DFT results

TASK on r²SCAN+rVV10 geometries run on Te-doped 2H-MoSe2 (P63/mmc, 6.25% of Se sites substituted, 2.0×10²¹ cm⁻³), layered crystal in bulk form, neutral dopant superlattice, r2SCAN+rVV10 cell parameters of the undoped host, SOC excluded (remark: not checked against measurements) finished: cell volume times rms matrix element of the dopant potential between conduction states separated by 1.10 Å⁻¹ and lying 0.03 eV from the band edge = 9 eV Å³